First-principles data

Q: What does r2SCAN meta-GGA give for Ru2RhAl3 (space group Cmmm)?
A: The calculated band-gap energy is 0.00 eV.

Q: What does SevenNet-0 (machine-learned potential) give for BaAgSn (space group P-6m2) (remark: doubtful: it relaxed to a cell whose proportions differ from the given one's by over 8%)?
A: The Hill shear modulus is 14.20 GPa, the VRH Young's modulus is 37.31 GPa, the C11 is 66.39 GPa, the C12 is 34.94 GPa, the C13 is 21.29 GPa and the C33 is 35.53 GPa.

Task: estimate the PET-OMat-S (machine-learned potential) result for InO (indium(II) oxide) (space group I4/mmm) (at 4 GPa).
Answer: average volume per atom 18.2 Å³ per atom

Task: estimate the PET-OMat-S (machine-learned potential) result for Be2CuAlTe4 (space group I-42m).
Answer: C44 39.42 GPa, polycrystalline Poisson's ratio ν (Hill average) 0.262, polycrystalline longitudinal sound velocity 4.311 km/s, v_t (polycrystal) 2.450 km/s and θ_D from the mean sound velocity 276.2 K

Q: What does mBEEF give for CdScAsS (space group R3m)?
A: The calculated band-gap energy is 2.05 eV.

Q: What does PBEsol+D3 give for CsK2Cu3As2 (space group R-3m) (at 8 GPa)?
A: The average volume per atom is 20.1 Å³ per atom.

Q: What does DFT (PBEsol) give for Cu2CdGeS2Se2 (space group Fmm2) (under biaxial strain of -3.6% in the (001) plane, other dimensions fixed)?
A: The average in-plane stress (tensile positive) is -6.915 GPa.

Task: estimate the r2SCAN+rVV10 result for PtPdSi (space group P4/nmm).
Answer: formation energy -0.61 eV atom⁻¹

Task: estimate the HSE06 hybrid DFT result for CsLiPdF6 (space group P312) (remark: doubtful: it includes the strain energy of another functional's geometry).
Answer: formation energy -2.19 eV atom⁻¹

Q: What does DFT (PBEsol) give for InAsO4 (indium orthoarsenate) (space group I-4)?
A: The bulk modulus is 15 GPa.

Task: estimate the r2SCAN meta-GGA result for Ni6In2N (space group Fm-3m).
Answer: intrinsic resistivity at 300 K 13.8 μΩ·cm

Task: estimate the DFT (PBEsol) result for ZnCd3As4P4 (space group P1).
Answer: m_e* 0.24 m₀

Q: What does DFT (PBEsol) give for K2Li4AsSb (space group Pmm2)?
A: The m_e* is 0.23 m₀.

Task: estimate the HSE06+D3 result for Tl4H4Te3Se (space group P1).
Answer: Te–neighbour distance averaged over the 9 closest atoms 3.417 Å

Task: estimate the WC result for V2CuS4 (space group Imm2) (at 10 GPa).
Answer: density of states N(E) averaged over approximately E_F ± 0.2 eV 0.595 states/eV per atom

Task: estimate the PBEsol on HSE06 bands + spin-orbit coupling result for B2NP (space group Pmc21) (-3.6% biaxial strain in the (100) plane) (remark: doubtful).
Answer: spherically averaged electron mobility μ_n (300 K) 689.7 cm² V⁻¹ s⁻¹, μ_n (∥ strain plane, avg., 300 K) 311.9 cm² V⁻¹ s⁻¹, out-of-plane electron mobility at 300 K under in-plane strain 1445 cm² V⁻¹ s⁻¹, μ_p at 300 K (isotropic average) 844.0 cm² V⁻¹ s⁻¹, hole mobility at 300 K averaged over directions in the strained plane 456.2 cm² V⁻¹ s⁻¹ and μ_h (300 K, perpendicular to the strained plane) 1620 cm² V⁻¹ s⁻¹

Q: What does DFT (PBEsol) give for Lu2PtAg (space group P4/mmm)?
A: The density of states N(E) averaged over approximately E_F ± 0.2 eV is 0.558 states/eV per atom, the Fermi velocity averaged over the Fermi surface is 6.516 10⁵ m/s, the Hill shear modulus is 37.08 GPa, the VRH Young's modulus is 99.63 GPa, the C11 is 145.8 GPa and the C12 is 91.78 GPa.

Task: estimate the BEEF-vdW result for SrMg4Sc (space group F-43m) (+2.4% uniaxial deformation along [110]).
Answer: average volume per atom 27.4 Å³ per atom

Q: What does PET-MAD-S 1.6 (machine-learned potential) give for NaInGeF6 (space group P312)?
A: The formation energy is -2.63 eV atom⁻¹.

Task: estimate the DFT (PBEsol) result for ScVO4 (space group Cmcm) (remark: doubtful).
Answer: hole effective mass m_h* harmonically averaged over directions 1.942 m₀

Task: estimate the HSE06 hybrid DFT result for Rb2PtS2 (space group Immm).
Answer: calculated band-gap energy 2.39 eV

Task: estimate the PET-OMat-S (machine-learned potential) result for B5N2P2As (space group R3m).
Answer: formation energy -0.11 eV atom⁻¹

Task: estimate the PBEsol+D3(BJ) result for LiAu2ZnAl (space group P3m1) (lattice fixed to that of MgAu2ZnAl).
Answer: density of states N(E) averaged over approximately E_F ± 0.2 eV 0.339 states/eV per atom

Q: What does vdW-DF3-opt2 give for Ti6MoWGe4 (space group C2/m)?
A: The formation energy is -0.50 eV atom⁻¹.